Simulation summary

Formula; Symmetry; expt.; Method; Formation energy per atom [eV per atom]
Ni9VGe2; P4/mmm, #123; -; r2SCAN meta-GGA; -0.2
Ba2Ag3AuBi4; P-4m2; -; r²SCAN+rVV10; -0.5
TiScLi2S4; P2/m, #10; -; r2SCAN meta-GGA; -1.8
MgIn6Br8; R-3; -; r²SCAN+rVV10; -0.9
ZnMnLa2C; P4/mmm, #123; -; r2SCAN meta-GGA; -0.3
RbCd2F5; Immm; -; r2SCAN meta-GGA; -2.6
PuLa3Rb3O8; R-3m, #166; -; r2SCAN meta-GGA; -3.0
Al8Y3Ca; R3m, #160; -; r2SCAN meta-GGA; -0.5
GaMg; Pmma, #51; GaMg (I41/a): formation enthalpy -21.07 kJ/mol, or -0.1092 eV/atom (derived from measured fusion and liquid mixing enthalpies, fusion and mixing calorimetry); r2SCAN meta-GGA; -0.1
Rb3PaS4; Cmmm; -; r²SCAN+rVV10; -1.7
YRuAl11; C2/m; -; r2SCAN meta-GGA; -0.3
ZnSrPoO5; C2/c, #15; -; r2SCAN meta-GGA; -1.6
LaTi6O12; Cm; -; r²SCAN+U; -3.3
SnKCl3; Pnma, #62; -; r²SCAN+rVV10; -1.7
Y2InGe2; P4/mbm; -; r2SCAN meta-GGA; -0.8
Y6Rh2Zn; Immm; -; r2SCAN meta-GGA; -0.5
CrBi2Na3Se6; C2/m, #12; -; r²SCAN+rVV10; -0.9
K2AgSb; Cmcm; -; r²SCAN+rVV10; -0.5
ErGdO2Br2; P4mm, #99; -; r²SCAN+rVV10; -3.3
AuNb5; Cmmm, #65; -; r2SCAN meta-GGA; -0.1
Na2CaNpCl8; P2/m; -; r²SCAN+rVV10; -2.3
Y13Gd3O24; P1, #1; -; r2SCAN meta-GGA; -3.8
TiV3; Cmcm; -; r2SCAN meta-GGA; 0.0
CaZnF4; P21/c; -; r2SCAN meta-GGA; -3.4